{"compound": "TaTiSe4", "space_group": "P2/m", "method": "r2SCAN+D4", "density [g/cm³]": 6.71, "energy above competing phases [meV/atom]": 4, "states at Fermi level [per eV per atom]": 0.38}
{"compound": "Ga5As3Se3(130) slab", "space_group": "Pmm2", "method": "r2SCAN meta-GGA", "surface energy [J/m2]": 0.78}